4H-Ag (P6_3/mmc), W on a lattice site (W_Ag) (site 1 of 2), 1 of 36 replaced
functional: r²SCAN
remark: doubtful
DOS near E_F (about ±0.4 eV): 0.333 states/eV per atom

Pb3Zr5O (P6_3/mcm), N atom occupying an O lattice site (N_O), 1 of 4 replaced
functional: r²SCAN
DOS near E_F (about ±0.4 eV): 0.529 states/eV per atom